First-principles data

1. SrCa$_{4}$Mg (space group P4/mmm): PET-MAD-S 1.6 (machine-learned potential) volume 41.5 Å³/atom
2. ordered Hg$_{0.75}$Zn$_{0.25}$Te (space group I-42m), (100) facet, 6.4 Å thick: DFT-PBEsol (remark: doubtful: the cells may differ in a second way, such as a distortion that only some of them made, so their differences needn't come from the stated change) electron affinity χ 4.21 eV
3. Mo2W2Cr9 (space group R3m): optB88-vdW (remark: doubtful: it includes the strain energy of another functional's geometry) formation enthalpy 0.10 eV per atom
4. antifluorite Mg2Ge (space group Fm-3m), (110) surface, 11.2 Å film: DFT (r2SCAN) ionization energy 4.04 eV
5. VMnCoSi (space group F-43m), (110) facet, 7.9 Å thick: optPBE-vdW net magnetization 0.02 μ_B/atom
6. CeSeCl (space group P4/nmm): GAM net magnetization 0.33 μ_B/atom
7. Ti$_{3}$Ir$_{2}$CoInGaAl (space group Pm): DFT-PBEsol net magnetization 0.03 μ_B/atom
8. V6SnGe (space group Pm-3): AM05 electronic DOS in a window of about ±0.4 eV centered on the Fermi energy 1.340 states/eV per atom
9. A15 V3Pd (space group Pm-3n), Fe substituting for Pd, 12.5% Fe: MS-PBEl electronic DOS in a window of about ±0.4 eV centered on the Fermi energy 1.185 states/eV per atom
10. ordered KHgAs$_{0.5}$Sb$_{0.5}$ (space group P3m1), (11-20) facet, 4.7 Å thick: r2SCAN+D4 ionization energy 3.40 eV
11. In$_{4}$Nb$_{2}$VPO$_{16}$ (space group Imm2): DFT (r2SCAN) volume 13.8 Å³/atom
12. Cu$_{3}$Ge (space group P6$_{3}$/mmc), $\mathrm{Ni_{Cu}}$, site fraction 1/18: DFT (r2SCAN) lattice constant a 5.211 angstrom, unit-cell parameter c 4.175 angstrom, doped-site bond distance d$_{avg}$, averaged over the 12 nearest neighbours 2.575 angstrom, relative change in mean atomic volume -0.684 %